Calculated properties

Crystal & Symmetry & Case & Functional & Remark & Result \\
\hline
HfZrO4 & Pc, #7 & defect pair of a Mg dopant on a Hf site and a La dopant on a Hf site, modeled as an ordered alloy & PBE0 & the host may rearrange around Mg_Hf(0) & binding energy of the complex (positive = bound) for (La(Hf)-Mg(Hf))^{-1} from La(Hf)^{-1} + Mg(Hf)^{0} 1.20 eV \\
A-type La2O3 & - & defect pair of the H interstitial and an Al dopant on a La site & r2SCAN meta-GGA & - & binding energy of the complex (positive = bound) for (Al(La)-H(i))^{+1} from Al(La)^{0} + H(i)^{+1} 0.87 eV; binding energy of the complex (positive = bound) for (Al(La)-H(i))^{-1} from Al(La)^{0} + H(i)^{-1} 0.32 eV \\